With r2SCAN, we obtain for ScIn5O4 (P4/nmm) a volume per atom of 19.7 Å3/atom.
Calculations on the (0001) facet of HgAs2 (P-3m1) with r2SCAN+rVV10 yield a surface energy σ of 0.19 J/m^2.
Calculations on the (10-11) facet of ZnY6Ge2S14 (P3) with r2SCAN (remark: may be polar) yield a surface energy σ of 0.69 J/m^2.
Calculations on AlSc2Cu5F24 (P2/m) with r2SCAN+U yield a maximum atomic magnetic moment μ_max of 1.24 μB, a saturation magnetisation μ_0M_s of 0.00 T and an energy of the lowest non-ferromagnetic order relative to the ferromagnetic state of -58 meV per magnetic atom.
Calculations on CrZrMg2C2N2 (P6_3/mmc) (temperature: 300) with r2SCAN (remark: without scattering by electrons or spins; metallic, and in good metals electrons carry most of the heat; the lattice part leaves out scattering by electrons, so may be too high) yield a highest principal lattice thermal conductivity (LTC) at 300 K from an r2SCAN phonon BTE calculation of 18.55 W/m-K, a r2SCAN-BTE orientationally averaged lattice thermal conductivity at 300 K in the isotopically pure limit of 15.82 W/m-K, a lattice contribution to the thermal conductivity along a at 300 K (Boltzmann transport, r2SCAN functional) of 18.55 W/m-K, a κ_ph(300 K) parallel to b from the Peierls–Boltzmann equation at the r²SCAN level of 18.55 W/m-K and a lattice thermal conductivity along the c axis at 300 K (BTE, r2SCAN) of 7.85 W/m-K.
Calculations on the (010) surface of CuNOF4 (Cc) with r2SCAN+U yield an ionization potential (IP) of 9.03 eV.
Calculations on Ir2Si3 (C2/m) with r2SCAN yield a calculated density of 10.37 g/cm³, an energy above the convex hull of competing phases of 75 meV atom⁻¹, a cohesive energy of the solid of 6.26 eV atom⁻¹ and a total DOS at the Fermi energy of 0.13 per eV per atom.
Calculations on Ga7Al4As11 (Imm2) with HSE06 yield a calculated energy gap of 1.85 eV.